Within DFT-HSE06, zinc(II) iodide (ZnI2) (#122) is found to have a calculated bandgap of 3.99 eV. Experiment gives ZnI2 (I41/acd) a band gap of 4.75 eV.
Within DFT-HSE06, ReSbO6 (R-3) is found to have a calculated bandgap of 3.06 eV.
rubidium hexafluorohafnate(IV) (Rb2HfF6) (#164) was studied in DFT-HSE06, where its calculated bandgap equals 9.66 eV.
Tl4SeCl2 (#122) was studied in DD-r2SCANH with spin-orbit coupling, where its calculated bandgap equals 1.74 eV.